Simulation summary

Calculations on CH3N(CH)N* → CH3NN* + CH* on Pt(111) with RPBE//rev-vdW-DF2 (remark: not checked against measurements) yield an energy change of the surface reaction, each species adsorbed on its own of -0.71 eV. Calculations on gaseous SiH4 (name: silane) with binary-encounter-Bethe (BEB) theory on Hartree-Fock orbitals with an ωB97M-V threshold (remark: not checked against measurements) yield a ⟨σ_ion v⟩ for Maxwellian electrons at kT_e = 2 eV of 9.1e-17 m³/s, a ⟨σ_ion v⟩ for Maxwellian electrons at kT_e = 3 eV of 9.7e-16 m³/s, a ⟨σ_ion v⟩ for Maxwellian electrons at kT_e = 5 eV of 7.3e-15 m³/s and a ⟨σ_ion v⟩ for Maxwellian electrons at kT_e = 10 eV of 3.9e-14 m³/s. Calculations on a Si vacancy (V_Si) in alpha-quartz silicon(IV) oxide [P3221] (charge -4, atom: O with 1 Si at 1.54 Å, 1.7 Å from the defect) with DFT-r2SCAN yield a ground-state partial charge on oxygen from Bader analysis of -1.55 e and a Bader charge difference Δq of O (defective minus pristine crystal) of 0.07 e. With optB88-vdW//rev-vdW-DF2, we obtain for the decomposition of chemisorbed or physisorbed CH2NH to surface-bound CH2N and H on Hf/N-terminated HfN(100) (remark: not checked against measurements; the program warned about an electronic state) an energy change of the surface reaction, each species adsorbed on its own of 0.28 eV. With RPBE//rev-vdW-DF2, we obtain for the reaction (Cp)* → CHCHCHCHCH* on Rh(111) precovered with 4.0 CO per nm² (1.01 nm² cell) an energy barrier for the surface reaction from the adsorbed initial state of 1.23 eV, a reverse activation barrier from the adsorbed product of 0.62 eV and a difference in gas-referenced transition-state energy between the covered and clean surfaces (covered − clean) of -0.06 eV. Calculations on the gas-phase ion-pair formation e⁻ + P(OEt) → P⁻ + OEt⁺ (rearranged) + e⁻ with CCSD(T)//ωB97X-D3(BJ) (remark: not checked against measurements) yield a 0 K thermochemical limit for the reaction of 8.84 eV. With LAK, we obtain for zirconium copper silicide (Zr3Cu4Si4) [Immm] (crystal structure from r²SCAN, cell edges a, b, c in order of increasing length) a G/A (ballistic) across (001) of 0.389 ×10¹⁵ S/m², a G/A (ballistic) across (100) of 0.356 ×10¹⁵ S/m², a G/A (ballistic) across (010) of 0.482 ×10¹⁵ S/m², a G/A (ballistic) across (110) of 0.394 ×10¹⁵ S/m², a G/A (ballistic) across (101) of 0.355 ×10¹⁵ S/m² and a G/A (ballistic) across (011) of 0.461 ×10¹⁵ S/m². Calculations on gaseous SiHFI2⁻ (doublet, anion of: fluorodiiodosilane) with ωB97X-D3(BJ) yield a Hirshfeld partial charge on silicon of 0.12 e, a Hirshfeld partial charge on hydrogen of -0.11 e, a Hirshfeld partial charge on fluorine of -0.25 e, a net charge on each I atom from Hirshfeld population analysis of -0.39 e, a Hirshfeld spin on Si of 0.48 and a Hirshfeld spin on H of 0.04. Calculations on gas-phase TaF3(OH) fragmentation yielding TaF3 and OH with PBE0-D3(BJ)//ωB97X-D3(BJ) (remark: not checked against measurements) yield a bond dissociation energy at 0 K of 4.75 eV. With rev-vdW-DF2, we obtain for Al(CH3)3Cl adsorbed on Al-terminated RuAl(100) (remark: an adsorbate has partly split) an adsorbate net charge from Bader charge analysis of -1.14 e, a ΔWF on adsorption, 1.07 nm² per adsorbate of 0.29 eV and an upper end of the adsorbate's harmonic vibrational spectrum of 3002 cm-1. Calculations on Mg2Sr Laves phase (r²SCAN geometry) with r2SCAN + spin-orbit coupling yield a G/A (ballistic) across (0001) of 0.326 ×10¹⁵ S/m², a G/A (ballistic) across (10-10) of 0.360 ×10¹⁵ S/m², a G/A (ballistic) across (11-20) of 0.376 ×10¹⁵ S/m² and a G/A (ballistic) across (10-11) of 0.372 ×10¹⁵ S/m². Calculations on a C atom (in C11H24HfN3; bonded to 3 H and N; one of 6 alike) of reacted HfCp(NMe2)3 (split into C9H17HfN2 (on O) and C2H7N (with H from the slab, with no bond to the surface)) on amorphous HfO2 bearing 6.7 OH groups per square nanometer (surface concentration Γ = 0.84 nm⁻²) with HSE06 ΔSCF on r2SCAN+rVV10 geometries (remark: not checked against measurements; one small patch, and a learned potential made the glass; other products may be lower) yield a C 1s core-level shift (CLS) from the C site with 3 H and one N as bonded neighbors in gas-phase Hf(C5H5)(NMe2)3 of -1.38 eV. With HSE06 on r2SCAN geometries, we obtain for an O atom (neighbours Ga at 1.96 Å (which has 4 O), Ga at 2.00 Å (3 O), Ga at 2.11 Å (4 O), Ga at 2.14 Å (5 O); 3.16 Å from the defect) at an O vacancy holding one H (charge 0; as H on metal; the missing O was bonded to 2 Ga and 2 Zn; nearest metals Zn at 1.7 Å, Ga at 2.1 Å, Zn at 2.4 Å, Ga at 2.5 Å and Ga at 3.5 Å) in amorphous Ga-Zn oxide (Ga:Zn = 2:1) (remark: a learned potential made the glass; this form is never the stable one in HSE06) a s-projected atomic spin population (PAW sphere) of 0.017 electrons and a p contribution to the atom's net spin in its projector augmented-wave (PAW) sphere of 0.082 electrons. Calculations on the aqueous equilibrium [In(H2O)6]³⁺ + C4H4O5²⁻ ⇌ [In(C4H4O5)(H2O)3]⁺ + 3 H2O (ligand, in any protonation state: L-malate) with LC-ωPBE-D3(BJ)/SMD//B3LYP-D4 with no outer waters (remark: the same calculation in ωB97M-V/SMD missed its lab check; the method's mean absolute error on like measurements is 8.8 log units) yield a binding constant expressed as log10 K at 25 °C of 20.4. Calculations on Ge on Al's site next to a vacancy of N in wurtzite AlN [P63mc] (in its lowest form at each charge) with DD-r2SCAN (remark: not checked against measurements) yield an E(1+/2+) - E_VBM of 3.47 eV, a dε(+2/+1)/dP, referenced to the VBM of -6 meV/GPa and a pressure dependence of the (+2/+1) level depth below EC, d(EC − ET)/dP of 50 meV/GPa. With RPBE, we obtain for the hcp Ru(0001) / CsCl-type OsSi(110) junction (listed from the bottom up, matched at 15:8 surface cells, strained by up to 1.2%, close-packed rows parallel) (remark: the same calculation in r2SCAN missed its lab check; an idealized interface) a work of adhesion between the lower Ru and the upper OsSi of 3.59 J/m2. With PBEsol on rescaled r2SCAN geometries, we obtain for an isolated 1.73 nm thick (0001) slab of Os (osmium) [P63/mmc] (8-layer slab at 300 K, current in the [11-20] direction) (remark: not checked against measurements) a ballistic conductance per unit width for a Fermi level shift of -0.2 eV of 27.8 G₀/nm, a ballistic conductance per unit width for a Fermi level shift of -0.1 eV of 29.2 G₀/nm, a ballistic conductance per unit width for a Fermi level shift of +0.1 eV of 30.4 G₀/nm and a ballistic conductance per unit width for a Fermi level shift of +0.2 eV of 30.8 G₀/nm. With DFT-r2SCAN, we obtain for the Σ19 (32-50) twin boundary in WC-type WC (remark: not checked against measurements) a γGB of 3.683 J/m2 and an excess volume per unit area of 0.15 Å. With scalar-relativistic CCSD(T), we obtain for a two-atom system of uncharged Cl and Ar in free space (lowest electronic state found, relative to the separated-atom limit) (remark: not checked against measurements) an interaction energy ΔE_int at 0.15 Å of 10765.7 eV, an interaction energy ΔE_int at 0.2 Å of 6183.7 eV, an interaction energy ΔE_int at 0.3 Å of 2725.0 eV, an interaction energy ΔE_int at 0.35 Å of 1897.5 eV, an interaction energy ΔE_int at 0.4 Å of 1345.9 eV and an interaction energy ΔE_int at 0.45 Å of 984.9 eV. Calculations on the band of the Ge-H stretch of GeH bonded to Ge and two Si (2 modes per cell) on Si0.5Ge0.5(100)-(2×1), with one H on each dimer atom (1.2 nm² cell) with r2SCAN+rVV10 (remark: not checked against measurements; this method's intensities are noisy on Si and Ge, and weak ones by twofold or more; one random arrangement of the alloy) yield an IR intensity per cell with the field normal to the surface of 21 km/mol. With transition-state theory on ωB97M-V//r2SCAN+rVV10, we obtain for HfCl4 adsorbed on a full inhibitor layer of butanethiol (bound by BuSH + OH* → C4H9S* + H2O; 3.1 per nm²) on amorphous Ta2O5 with 4.7 OH per nm² (1.27 nm² cell) (remark: not checked against measurements; one patch of a glass that a learned potential made; the slab has a lower form; with estimated vibrations) an Arrhenius activation energy of molecular desorption at 250 °C of 1.70 eV, a log10(k_des/s⁻¹) for molecular desorption at 150 °C of -2.8, a log10(k_des/s⁻¹) for molecular desorption at 250 °C of 1.1 and a log10(k_des/s⁻¹) for molecular desorption at 350 °C of 3.7. Calculations on a C atom (in C10H14InO4; bonded to O and 2 C; one of 4 alike) of the adsorbed product of the step O-H* + In(acac)3 → O-In(acac)2* + Hacac on amorphous InGaZnO4 with 6.9 OH per nm² (coverage 0.86 per nm²) with r2SCAN ΔSCF on r2SCAN+rVV10 geometries (remark: its lab check passed, but had no case like this; one small patch, and a learned potential made the glass; the surface is metastable, as it has a lower form; the product may have lower forms; less sure, as electrons probably drifted into a level that the hole pulls down) yield a C 1s binding energy (referenced to the vacuum level of the adsorbate-free surface, calibrated to one measured line) of 292.00 eV. With RPBE//rev-vdW-DF2, we obtain for the reaction CH3NH* → CH3* + NH* on Ir(111) (remark: not checked against measurements) an energy change of the surface reaction, each species adsorbed on its own of -0.23 eV. With LAK + Boltzmann transport with a constant mean free path, we obtain for intermetallic Au2Bi [Fd-3m] (r²SCAN geometry) (remark: the same calculation in r2SCAN missed its lab check) a normal Hall coefficient at 295 K (low field, negative for n-type conduction) of 0.429 ×10⁻¹⁰ m³/C. Calculations on the aqueous equilibrium [SiO(OH)3]⁻ + C6H6O3 ⇌ [Si(C6H5O3)(OH)4]⁻ (ligand, in any protonation state: maltolate) with r2SCAN-D4/SMD//B3LYP-D4 with no outer waters (remark: not checked against measurements, and ωB97M-V/SMD's mean absolute error on binding constants is 8.1 log units) yield a decadic logarithm of Keq at 25 °C of -1.4. With RPBE on r2SCAN geometries, we obtain for one impact of a neutral 25 eV Ar atom on pristine molybdenum (110) surface (incident along the normal, on a line that passes 0.87 Å from Mo at the top and 0.84 Å from Mo 2.1 Å below the top, slab at 0 K, at the moment of the greatest force on the projectile) (remark: not checked against measurements; one trajectory, not a mean) a P.E. w.r.t. the resting slab and a non-interacting projectile of 15.34 eV. With DFT-r2SCAN, we obtain for an O atom (bonded to 2 In and 2 Zn at 2.02 to 2.12 Å) in amorphous In-Ga-Zn oxide (In:Ga:Zn = 4:2:3) (defect-free, quenched sample 1) (remark: such values missed their lab check; a learned potential made the glass) an electric quadrupole coupling constant C_Q of the O-17 nucleus of 2.29 MHz and a η (EFG) of 0.61. With B2GP-PLYP-D3(BJ)//ωB97X-D3(BJ), we obtain for gaseous MoF2Cl⁻ (quintet, anion of: chlorodifluoromolybdenum) an electronic energy of the triplet state with respect to the quintet state of 0.39 eV. With ωB97M-V//ωB97X-D3(BJ), we obtain for Cl-atom loss on electron ionization of gaseous NiCl2(OH2) (products: NiCl(OH2)⁺ + Cl + 2 e⁻) (remark: not checked against measurements) a 0 K thermochemical limit for the reaction of 11.39 eV. Calculations on the aqueous reaction SiH2F(SiH3) + H2O2 → SiH2F(OSiH3) + H2O (undissociated molecules at 1 mol/L in pure water, no explicit solvent) with PBE0-D3(BJ)/SMD//B3LYP-D4 (remark: checked against only a few measurements) yield a ΔG at 25 °C of -509.3 kJ/mol. With DFT-r2SCAN, we obtain for cleavage through a sheet of Pb on Si sites in the (111) plane of Si [Fd-3m] (1.95 Pb per nm² or 1 per 4 primitive cells of the plane, neutral cell, cut between atomic planes 2.36 Å apart, with Pb on the relaxed surface after cleaving) (remark: may depend on the slab's thickness; may be a surface state) an ionization energy from the highest occupied level of the Pb-containing surface of 4.37 eV. Calculations on Si impurity in TaN (tantalum(III) nitride) [P-6m2] (element-rich limits at μi = μi(pure element) or where a vacancy formation energy reaches zero, other compounds neglected) with RPBE on r2SCAN geometries (remark: the same calculation in r2SCAN missed its lab check; may not be converged with the cell's size; this route is in doubt) yield an equilibrium activation energy for diffusion by the N vacancy mechanism, relative to its most stable site (Ta-rich limit) of 5.93 eV and a N-rich equilibrium activation enthalpy of diffusion via V_N, with its most stable site as the zero of energy of 11.11 eV.